Simulation summary

According to Boltzmann equation in the hybrid HSE06, ordered Sc$_{0.5}$Al$_{0.5}$N (Pmc2$_{1}$) has an off-diagonal fraction κ$_{OD}$/κ$_{L}$ at 300 K from phonon Boltzmann transport at the HSE06 level of 0.32 %, a κ$_{L}$ anisotropy (max/min) at 300 K from the HSE06 phonon BTE of 1.53, a lowest directional lattice thermal conductivity at 300 K from the Boltzmann transport equation with HSE06 of 40.25 W/(m K), an avg. phonon linewidth/frequency (300 K, BTE, HSE06) of 0.55 % and an average lattice thermal conductivity at 300 K (HSE06) of 53.45 W/(m K).
At the Boltzmann equation in the hybrid HSE06 level, BeGeAs2 (I-42d) shows an off-diagonal fraction κ$_{OD}$/κ$_{L}$ at 300 K from phonon Boltzmann transport at the HSE06 level of 0.00 %, a κ$_{L}$ anisotropy (max/min) at 300 K from the HSE06 phonon BTE of 1.02, a lowest directional lattice thermal conductivity at 300 K from the Boltzmann transport equation with HSE06 of 49.99 W/(m K), an avg. phonon linewidth/frequency (300 K, BTE, HSE06) of 0.20 % and an average lattice thermal conductivity at 300 K (HSE06) of 50.6 W/(m K).